Simulation summary

zirconium nitride (Fm-3m), bound P–vacancy pair, with the vacancy on the N site,, P coordination: 6 Zr, incl. E_f(V_N) vs. elemental N, P source: P2 gas | r2SCAN+rVV10 on rescaled r2SCAN geometries (remark: not checked against measurements) | solution energy without ZPE correction: 2.35 eV | dissolution energy with r2SCAN zero-point correction: 2.41 eV
an extra Fe atom in organosilicate glass (SiCOH) with CH2 as a quarter of its bridges, charge 0, mean over cells' lowest sites | r2SCAN+rVV10 on r2SCAN geometries (remark: not checked against measurements; the glass is a bond-switching model) | E_sol vs. bulk Fe: 3.08 eV | solution energy relative to a free iron atom: -1.81 eV
niobium trialuminide (I4/mmm), Cu-on-Nb substitution (CuNb), chemical potentials bounded by the elemental phases or spontaneous vacancy formation, competing compounds not considered | PBEsol on r2SCAN geometries (remark: not checked against measurements) | solution energy of Cu under Nb-rich conditions, relative to bulk Cu: 2.24 eV | solution energy of Cu under Al-rich conditions, relative to bulk Cu: 0.55 eV
rhodium aluminide (Pm-3m), Mg-on-Al substitution (MgAl), chemical potentials bounded by the elemental phases or spontaneous vacancy formation, competing compounds not considered | PBEsol on r2SCAN geometries (remark: not checked against measurements) | solution energy of Mg under Rh-rich conditions, relative to bulk Mg: -1.57 eV | solution energy of Mg under Al-rich conditions, relative to bulk Mg: 0.36 eV
titanium trialuminide (I4/mmm), Re-on-Ti substitution (ReTi) | RPBE on r2SCAN geometries (remark: not checked against measurements) | solution energy of Re relative to bulk Re and bulk Ti: 0.58 eV
nickel monosilicide (Pnma), Bi-on-Si substitution (BiSi) | r2SCAN (remark: not checked against measurements) | solution energy of Bi relative to bulk Bi and bulk Si: 2.99 eV
Mo_i in amorphous SrTiO3, q = +4 e, Fermi level in mid-gap, arithmetic mean over the global-minimum sites of the cells | r2SCAN (remark: not checked against measurements; a learned potential made the glass) | E_sol vs. bulk Mo: -0.91 eV | solution energy relative to a free molybdenum atom: -6.53 eV
vanadium nitride (P-6m2), Rh-on-vanadium substitution (Rh_{V}), chemical potentials bounded by the elemental phases or spontaneous vacancy formation, competing compounds not considered | optB86b-vdW on r2SCAN geometries (remark: not checked against measurements) | solution energy of Rh under V-rich conditions, relative to bulk Rh: 4.52 eV | solution energy of Rh under N-rich conditions, relative to bulk Rh: 1.79 eV
Y_i in amorphous Ta3N5, q = +3 e, Fermi level in mid-gap, arithmetic mean over the global-minimum sites of the cells | PBEsol on r2SCAN geometries (remark: not checked against measurements; a learned potential made the glass) | E_sol vs. bulk Y: -6.14 eV | solution energy relative to a free yttrium atom: -10.75 eV
Mo_i in amorphous MgSiO3, q = +1 e, Fermi level in mid-gap, arithmetic mean over the global-minimum sites of the cells | r2SCAN+rVV10 on r2SCAN geometries (remark: not checked against measurements; a learned potential made the glass; the glass settled further in some cells) | E_sol vs. bulk Mo: 2.91 eV | solution energy relative to a free molybdenum atom: -3.08 eV
La_i in amorphous W39Si23N38, relaxed from the largest voids, site-averaged | RPBE on r2SCAN geometries (remark: not checked against measurements; a learned potential made the glass; the glass settled further at some sites; an estimate, as the glass settled further at some sites) | E_sol vs. bulk La: -1.88 eV
Ni2Al3 (P-3m1), Ti-on-Al substitution (TiAl), most stable of the symmetry-inequivalent sites | PBEsol on r2SCAN geometries (remark: not checked against measurements) | solution energy of Ti relative to bulk Ti and bulk Al: 0.69 eV
trinickel silicide (Pm-3m), Co-on-Ni substitution (CoNi) | optB86b-vdW on r2SCAN geometries (remark: not checked against measurements) | solution energy of Co relative to bulk Co and bulk Ni: 0.35 eV
dimolybdenum carbide (Pbcn), Fe-on-Mo substitution (FeMo) | r2SCAN (remark: not checked against measurements) | solution energy of Fe relative to bulk Fe and bulk Mo: 0.90 eV
ScAl (Pm-3m), bound He–vacancy pair, with the vacancy on the Al site,, He surrounded by 8 Sc and 6 Al, including the cost of creating the vacancy, relative to gas-phase He and pure elemental Al | r2SCAN+rVV10 on rescaled r2SCAN geometries (remark: not checked against measurements) | solution energy without ZPE correction: 3.00 eV | dissolution energy with r2SCAN zero-point correction: 3.05 eV
nickel disilicide (Fm-3m), Re-on-Ni substitution (ReNi) | RPBE on r2SCAN geometries (remark: not checked against measurements) | solution energy of Re relative to bulk Re and bulk Ni: 0.70 eV
MgSiO3 with an amorphous structure, one triplet O2 molecule, min.-energy site, 1 cell, d(center–nearest atom) = 2.33 Å in pristine glass, min. contact d(O···O) = 2.63 Å | PBE0-D3(BJ) on r2SCAN+rVV10 geometries (remark: not checked against measurements; a learned potential made the glass; the search can miss sites where the gas takes an electron or reacts) | binding energy of the dissolved species in the host (free gas as zero, negative if bound): 0.30 eV
dinickel silicide (Pnma), Ta-on-Ni substitution (TaNi), lowest of the nonequivalent sites, elemental-reference or zero-vacancy-energy bounds for the rich limits, equilibrium with other compounds disregarded | r2SCAN (remark: not checked against measurements) | solution energy of Ta under Ni-rich conditions, relative to bulk Ta: 1.17 eV | solution energy of Ta under Si-rich conditions, relative to bulk Ta: 0.38 eV
palladium silicide (P-62m), Nb-on-Si substitution (NbSi), lowest of the nonequivalent sites, elemental-reference or zero-vacancy-energy bounds for the rich limits, equilibrium with other compounds disregarded | optB86b-vdW on r2SCAN geometries (remark: not checked against measurements) | solution energy of Nb under Pd-rich conditions, relative to bulk Nb: -0.04 eV | solution energy of Nb under Si-rich conditions, relative to bulk Nb: 1.98 eV
an extra W atom in amorphous HfO2, charge +3, Fermi level at mid-gap, mean over cells' lowest sites | HSE06 on r2SCAN geometries (remark: not checked against measurements; a learned potential made the glass) | solution energy relative to a free tungsten atom: -6.07 eV
PtAl2 (Fm-3m), Ar trapped at a vacancy of Pt, Ar next to 8 Al, including the vacancy's formation, Ar taken from Ar gas, removed Pt referred to the pure element | PBEsol on rescaled r2SCAN geometries (remark: not checked against measurements) | solution energy without ZPE correction: 6.28 eV | dissolution energy with r2SCAN zero-point correction: 6.30 eV
NbC (Fm-3m), K on Nb's site | optB86b-vdW on r2SCAN geometries (remark: not checked against measurements; may not be converged with the cell's size) | solution energy of K relative to bulk K and bulk Nb: 6.90 eV
Ni_i in amorphous Nb2O5, total cell charge 0, mean over cells of the lowest-energy site | r2SCAN+rVV10 on r2SCAN geometries (remark: not checked against measurements; a learned potential made the glass; charge or spin leaves the guest in some cells; an electronic state is unsure) | E_sol vs. bulk Ni: 0.94 eV | solution energy relative to a free nickel atom: -3.91 eV
an extra Fe atom in hydrogenated amorphous silicon nitride (SiN:H) with 20% H, charge +1, Fermi level at mid-gap, mean over cells' lowest sites | r2SCAN+rVV10 on r2SCAN geometries (remark: not checked against measurements; the glass is a bond-switching model; the glass settled further in some cells) | E_sol vs. bulk Fe: 2.19 eV | solution energy relative to a free iron atom: -2.69 eV
amorphous Hf2Si2O5N2, one H2 molecule, at one cell's lowest site, centred 2.58 Å from the nearest atom of the undisturbed glass, closest contact H to O 2.39 Å | r2SCAN on r2SCAN+rVV10 geometries (remark: not checked against measurements; a learned potential made the glass) | binding energy of the dissolved species in the host (free gas as zero, negative if bound): 0.11 eV
tantalum diboride (P6/mmm), bound O–vacancy pair, with the vacancy on the Ta site,, O coordinated by 2 B, vacancy formation energy included, O from H2O releasing H2, removed Ta referenced to elemental Ta | RPBE on rescaled r2SCAN geometries (remark: not checked against measurements; the real crystal is probably full of vacancies, unlike this ideal one) | solution energy without ZPE correction: 3.37 eV | dissolution energy with r2SCAN zero-point correction: 3.19 eV
molybdenum phosphide (P-6m2), vanadium-on-Mo substitution, chemical potentials bounded by the elemental phases or spontaneous vacancy formation, competing compounds not considered | r2SCAN (remark: not checked against measurements) | solution energy of V under Mo-rich conditions, relative to bulk V: -0.34 eV | solution energy of V under P-rich conditions, relative to bulk V: -1.75 eV
In_i in amorphous NbN, relaxed from the largest voids, site-averaged | RPBE on r2SCAN geometries (remark: not checked against measurements; a learned potential made the glass; an estimate, as the glass settled further at some sites; the glass settled further at some sites) | E_sol vs. bulk In: 2.04 eV
Ti2N (P42/mnm), Cl trapped at a vacancy of Ti, Cl next to 5 Ti and 4 N, including the vacancy's formation, Cl taken from Cl2 gas, removed Ti referred to the pure element | r2SCAN+rVV10 on rescaled r2SCAN geometries (remark: not checked against measurements) | solution energy without ZPE correction: 2.78 eV | dissolution energy with r2SCAN zero-point correction: 2.81 eV
molybdenum monocarbide (P-6m2), Si-on-Mo substitution (SiMo), chemical potentials bounded by the elemental phases or spontaneous vacancy formation, competing compounds not considered | RPBE on r2SCAN geometries (remark: not checked against measurements) | solution energy of Si under Mo-rich conditions, relative to bulk Si: 3.87 eV | solution energy of Si under C-rich conditions, relative to bulk Si: 3.51 eV
rhodium (Fm-3m), Y substitutional (YRh) | PBEsol on r2SCAN geometries (remark: not checked against measurements) | Y defect formation energy (reference: elemental bulk Y): -0.74 eV
tantalum (P42/mnm), S bound to a monovacancy, S in V_Ta at the preferred Ta site, CN = 8 Ta, vacancy cost included, S from S2(g) | RPBE on rescaled r2SCAN geometries (remark: not checked against measurements) | solution energy without ZPE correction: -0.76 eV | dissolution energy with r2SCAN zero-point correction: -0.74 eV